Calculated properties

Sb4SeTe5 (space group R-3m) | HISS | theoretical E_gap 0.47 eV
scandium sesquisulfide (space group Pnma) | HSE06 | theoretical E_gap 0.86 eV; vs measured: Sc2S3 (Fddd): band gap = 2.78 eV